Computed values

At the r²SCAN+rVV10 level, a (1 0 5)-oriented surface of hafnium selenide (HfSe) (space group No. 109) shows a surface energy γ of 1.79 J/m².
At the DFT-r2SCAN level, ScFe2SiC (space group No. 63) shows a compression modulus of 154 GPa.
At the DFT-r2SCAN level, a (1 1 -1)-oriented surface of bismuth gold oxide (BiAuO2) (space group No. 15) shows a valence band maximum below the vacuum level of 4.18 eV.
At the DFT-r2SCAN level, strontium hafnium tantalum nitride (Sr3Hf2Ta2N8) (space group No. 12) shows a calculated band gap of 0.34 eV.
At the DFT-r2SCAN level, NiCu2In6 (space group P-3m1) shows a calculated band gap of 0.00 eV.
According to DFT-r2SCAN, HfTiCu (space group P63/mmc) has a compression modulus of 123 GPa.
According to r²SCAN+rVV10, a (01-12)-oriented surface of actinium oxide (AcO) (space group No. 164) has a work function φ of 2.30 eV.
According to DFT-r2SCAN, Pb2AlNbO6 (space group Fm-3m) has a density ρ of 8.66 g/cm3, an energy above the lowest-energy combination of other phases of 40 meV atom⁻¹ and an E_coh per atom of 5.61 eV/atom.
At the DFT-r2SCAN level, helium in an interstitial position in calcium palladium oxide (CaPd2O5) (space group No. 2) (remark: in a cell of 32 atoms) shows a He binding energy (one added atom) of -0.30 eV and an effective volume of one added helium atom of 3.2 Å3.
At the r²SCAN+rVV10 level, a (1 1 0)-oriented surface of tantalum iridium gallium antimonide (Ta2Ir2GaSb) (space group No. 122) shows a work function φ of 4.51 eV.
According to r²SCAN+rVV10, Bi13Te12Se4Cl8(0001) (space group No. 166) has a surface energy γ of 0.10 J/m².
According to r²SCAN+D4, Ta3S (space group P4/nmm) has a density ρ of 13.71 g/cm3, an energy above the lowest-energy combination of other phases of 34 meV atom⁻¹ and a density of states at the Fermi energy of 0.57 per eV per atom.
According to r²SCAN+rVV10, strontium chromium fluoride (SrCrF4) (space group No. 140) (remark: the magnetic order is undecided) has a maximum on-site magnetic moment of 3.03 μ_B, a net magnetization of 0.54 T and a magnetic energy difference ΔE = E_other − EFM (lowest-energy other order) of 0.0 meV per magnetic atom.
According to r²SCAN+rVV10, lutetium scandium antimonide (LuScSb2) (space group No. 164) has a net magnetization of 0.00 μB/atom.
According to DFT-HSE06, SiTe2 (space group No. 199) has a calculated direct gap Eg^dir of 2.12 eV.
According to DFT-r2SCAN, the Ti-W-Ru compound Ti7WRu6 (space group No. 148) has a volume per atom of 14.6 Å³ per atom.
At the r²SCANh level, CsSnIO6 (space group P312) shows a calculated band gap of 4.08 eV.
At the r²SCAN+U level, strontium cobalt molybdenum oxide (Sr2CoMoO6) (space group No. 12) shows a volume per atom of 12.4 Å³ per atom.
At the r²SCAN+rVV10 level, uranium nitride (UN) (space group No. 166) shows a calculated band gap of 0.00 eV. As measured, UN (Fm-3m) has a band gap of 0 eV (a metal, no gap).
At the r²SCAN+U level, calcium molybdenum oxide (Ca3MoO6) (space group No. 167) shows a shear elastic modulus of 52 GPa and an elastic modulus of 132 GPa.
According to r²SCAN+rVV10, NbTeSI2 (space group P-1) has a shear elastic modulus of 13 GPa and an elastic modulus of 33 GPa.
At the DFT-PBEsol level, Na2Ho3Ir4Sn4Si6 (space group No. 127) shows a volume per atom of 19.6 Å³ per atom.
According to r²SCAN+rVV10, La3BiS2 (space group P-3m1) has a density ρ of 6.67 g/cm3, an energy above the lowest-energy combination of other phases of 58 meV atom⁻¹, an E_coh per atom of 5.59 eV/atom and a density of states at the Fermi energy of 0.43 per eV per atom.
According to DFT-r2SCAN, Ca15HgO16 (space group Im-3m) has a ΔEf of -3.04 eV/atom.
According to r²SCAN+rVV10, CdZnIn4Se4S4(1 1 0) (space group No. 81) has a surface energy γ of 0.71 J/m².
According to DFT-r2SCAN, rhenium technetium carbide (Re3TcC2) (space group No. 26) has a shear elastic modulus of 267 GPa and an elastic modulus of 659 GPa.
At the DFT-r2SCAN level, the Y-Pd compound Y3Pd (space group No. 62) shows a volume per atom of 28.3 Å³ per atom.
At the BEEF-vdW, on RPBE's structures level, a (11-21)-oriented surface of titanium molybdenum boride (Ti2MoB6) (space group No. 191) (slab: large) shows an adsorption energy ΔE_Cl calculated with the BEEF-vdW functional of -1.33 eV, an OH adsorption energy (BEEF-vdW) of -1.09 eV and a BEEF-vdW adsorption energy of Cl relative to that of OH of -0.24 eV.
According to DFT-r2SCAN, Rh3Pt4As8P6 (space group No. 10) has a volume per atom of 17.1 Å³ per atom.
At the DFT-r2SCAN level, Zn2Al3Sb3Te2 (space group Imm2) shows an electronic contribution to the dielectric constant from r2SCAN of 9.25.
According to DFT-r2SCAN, scandium platinum silicide (Sc2PtSi6) (space group No. 65) has a ΔEf of -0.50 eV/atom.
At the r²SCAN+U level, CaY6Mn5O18 (space group P1) shows a volume per atom of 11.6 Å³ per atom.